{"compound": "La2Ru3Ge5", "space_group": "Ibam", "system": "relaxed using the r2SCAN functional, c the shortest axis and b the longest", "method": "PBEsol + Boltzmann transport with a constant relaxation time", "remark": "the same calculation in r2SCAN missed its lab check on Hall coefficients for a constant mean free path; so anisotropic that a polycrystal's value can lie far from the mean", "ordinary weak-field Hall coefficient at 295 K (negative if electron-like) (field along a) [×10⁻¹⁰ m³/C]": 7.66, "ordinary weak-field Hall coefficient at 295 K (negative if electron-like) (field along b) [×10⁻¹⁰ m³/C]": 41.7, "ordinary weak-field Hall coefficient at 295 K (negative if electron-like) (field along c) [×10⁻¹⁰ m³/C]": -1.40, "ordinary weak-field Hall coefficient at 295 K (negative if electron-like) (averaged over directions) [×10⁻¹⁰ m³/C]": 16.0}